Calculated properties

With r2SCAN meta-GGA, we obtain for La2MgS3 in P-3m1 a colour parameter L* of 58, an a* of 17, a CIE 1976 b* coordinate of 22 and a C* value in CIELAB color space of 27.